Calculations on HfMoN2 (11-20) (P-6m2, No. 187) (7.3 Å film) with MACE-MPA-0 (machine-learned potential) yield a surface formation energy of 1.22 J/m².
With DFT-LDA, we obtain for Mg2CeLa (110) (Fm-3m, No. 225) (5.4 Å film) (remark: doubtful: it includes the strain energy of another functional's geometry) a surface formation energy of 0.84 J/m².
With DFT (PBEsol), we obtain for the (010) face of Zn2SiO4 (zinc silicate) (Pbam, No. 55) (9.4 Å film) a surface formation energy of 0.97 J/m².
With revPBE, we obtain for Ti2PdZn (110) (P4/mmm, No. 123) (9.0 Å film) (remark: doubtful: it includes the strain energy of another functional's geometry) a surface formation energy of 1.35 J/m².
Calculations on the (111) surface of Cs2SeBr6 (Fm-3m) (12.3 Å film) with DFT (r2SCAN) yield a surface formation energy of 0.09 J/m².
With PET-MAD-S 1.6+D3(BJ) (machine-learned potential), we obtain for Al4N3F3 (100) (C2, No. 5) (4.1 Å film) a surface formation energy of 2.25 J/m².
With MACE-MPA-0 (machine-learned potential), we obtain for IrPtO4 (010) (Cmmm, No. 65) (12.9 Å film) a surface formation energy of 1.16 J/m².
Calculations on zinc-blende gallium nitride (110) (9.6 Å film) with Tersoff (force field) yield a surface formation energy of 2.04 J/m².
With DFT (PBE), we obtain for NbWSi4 (100) (C2/m, No. 12) (4.0 Å film) a surface formation energy of 2.07 J/m².
Calculations on GePb3C3Sn (11-20) (P3m1, No. 156) (9.9 Å film) with DFT (PBEsol) yield a surface formation energy of 0.85 J/m².
Calculations on the (0001) surface of GaAlO3 (R-3) (13.3 Å film) with PET-MAD-S 1.6+D3(BJ) (machine-learned potential) yield a surface formation energy of 1.46 J/m².
Calculations on NaCrSe2 (11-20) (R-3m, No. 166) (5.7 Å film) with DFT (PBE) yield a surface formation energy of 0.65 J/m².
Calculations on AuCuSb2 (10-10) (P-3m1, No. 164) (14.9 Å film) with DFT (r2SCAN) (remark: doubtful: it includes the strain energy of another functional's geometry) yield a surface formation energy of 0.35 J/m².
With DFT (PBE), we obtain for ordered Zr0.5Ti0.5O2 (001) (I41/a, No. 88) (5.2 Å film) (remark: doubtful: it includes the strain energy of another functional's geometry) a surface formation energy of 0.72 J/m².
Calculations on TaW2CN2 (010) (Amm2, No. 38) (17.6 Å film) with DFT (PBE) yield a surface formation energy of 2.38 J/m².
Calculations on the (100) surface of PtIrSi2 (Pmn21) (5.3 Å film) with PET-OMAD-S (machine-learned potential) yield a surface formation energy of 2.03 J/m².